Q: What does rSCAN give for ordered ScAl₀.₇₅Ga₀.₂₅O₃ [R3, #146] (remark: doubtful: it includes the strain energy of another functional's geometry)?
A: The formation energy referenced to the R32 phases of ScGaO₃ and ScAlO₃ is 0.156 meV/atom.